With PBE, we obtain for a sheet of NbSe2 (+2% biaxial strain in its plane) an avg. NN distance rNN of 2.632 Å, a geometric thickness (center to center of the outermost atoms) of 3.313 Å, a minimum first-shell coordination distance d_min of Se of 2.632 Å and a maximum distance from Se to its first-shell neighbors of 2.632 Å. With PBEsol, we obtain for wurtzite cadmium telluride (+1% uniaxial strain along [1-100], other dimensions held) an avg. NN distance rNN of 2.810 Å, a minimum first-shell coordination distance d_min of Cd of 2.809 Å and a maximum distance from Cd to its first-shell neighbors of 2.813 Å.